Computed values

Within DFT-HSE06, a defect pair of indium at the gallium position and a gallium monovacancy in α-gallium nitride (q = 0, S = 3/2, approximate Cs symmetry) is found to have a spin population summed over all Ga atoms of -0.04 electrons, a spin population summed over all In atoms of 0.00 electrons and a spin population summed over all N atoms of 3.04 electrons.